Computed values

Q: What does hybrid DFT (HSE06) give for manganese substituting for hafnium (Mn_Hf) in monoclinic HfO2 (charge -2, spin 5/2, about C1 symmetry)?
A: The net unpaired spin on all hafnium atoms combined is 0.03 electrons, the net unpaired spin on all manganese atoms combined is 4.66 electrons and the net unpaired spin on all oxygen atoms combined is 0.30 electrons.